Computed values

Formula & Space group & Case & Theory & Remark & Result \\
\hline
orthorhombic InAl$_2$B$_2$BiSb$_4$ & Imm2, no. 44 & - & M06-SX & - & calculated E$_{gap}$ 0.00 eV \\
cubic ReMnSr$_2$O$_6$ & Fm$\bar{3}$m, no. 225 & pressure: 4 GPa & DFT-PBEsol & doubtful & V/N 11.5 Å³ per atom \\
Ge2Si3C2 & R3m & at 4.5 GPa & GFN1-xTB (tight binding) & - & DOS within ~0.4 eV of E$_F$ 0.145 states/eV per atom \\
monoclinic ordered Ta$_{0.5}$Nb$_{0.5}$S$_2$ & Pm, no. 6 & - & MS-PBEl & - & DOS within ~0.4 eV of E$_F$ 0.619 states/eV per atom \\
CrCo2 & Cmcm & -2% biaxial strain in the (001) plane & MEAM (force field) & - & V/N 11.0 Å³ per atom \\
orthorhombic Cu$_3$Au & Pmm2, no. 25 & - & WC & - & DOS within ~0.2 eV of E$_F$ 0.302 states/eV per atom; average band velocity magnitude at E$_F$ 9.187 10⁵ m/s \\
rhombohedral TaSeS & R3m, no. 160 & R3m-ordered, unlike-pair fraction 15% & MACE-MPA-0 (machine-learned potential) & doubtful: it includes the strain energy of another functional's geometry & ΔH$_f$ -0.93 eV/atom \\
trigonal Al$_2$YInN$_4$ & P3m1, no. 156 & (0001)-plane biaxial strain: -3% & DFT-PBEsol & - & out-of-plane strain normal to (0001) 2.273 % \\